r2SCAN+rVV10 gives Ca-Ti co-doped wurtzite GaN with 8.33% Ca and 8.33% Ti on the cation sites ((0001) film at -2% biaxial strain, one quasi-random Ga40Ca4Ti4N48 cell) a mean Born effective charge of N, ⊥ c of -2.70 e and a mean BEC of N along c of -2.87 e. r2SCAN+rVV10 gives wurtzite Al0.67Sc0.33N with La on 12.5% of the cation sites (stress-free, one quasi-random Al26Sc16La6N48 cell) a mean Born effective charge of N, ⊥ c of -2.96 e and a mean BEC of N along c of -3.08 e. r2SCAN+rVV10 predicts that Ca-Hf co-doped wurtzite AlN with 8.33% Ca and 8.33% Hf on the cation sites ((0001) film at +2% biaxial strain, one quasi-random Al40Ca4Hf4N48 cell) has a mean Born effective charge of N, ⊥ c of -2.62 e and a mean BEC of N along c of -2.83 e. r2SCAN+rVV10 predicts that wurtzite Al0.75Sc0.25N with 8.33% Lu on the cation sublattice (stress-free, one quasi-random Al32Sc12Lu4N48 cell) has a mean Born effective charge of N, ⊥ c of -2.74 e and a mean BEC of N along c of -2.91 e. r2SCAN+rVV10 predicts that Mg-Sn co-doped wurtzite AlN with 25% Mg and 25% Sn on the cation sites (stress-free, one quasi-random Al24Mg12Sn12N48 cell) has a mean Born effective charge of N, ⊥ c of -2.54 e and a mean BEC of N along c of -2.70 e. r2SCAN+rVV10 gives Zn-Ge co-doped wurtzite GaN with 16.7% Zn and 16.7% Ge on the cation sites (stress-free, one quasi-random Ga32Zn8Ge8N48 cell) a mean Born effective charge of N, ⊥ c of -2.62 e and a mean BEC of N along c of -2.74 e. r2SCAN+rVV10 predicts that Mg-V co-doped wurtzite AlN with 8.33% Mg and 4.17% V on the cation sites (stress-free, one quasi-random Al42Mg4V2N48 cell) has a mean Born effective charge of N, ⊥ c of -2.53 e and a mean BEC of N along c of -2.70 e. r2SCAN+rVV10 gives Ca-Si co-doped wurtzite GaN with 4.17% Ca and 4.17% Si on the cation sites (stress-free, one quasi-random Ga44Ca2Si2N48 cell) a mean Born effective charge of N, ⊥ c of -2.64 e and a mean BEC of N along c of -2.77 e.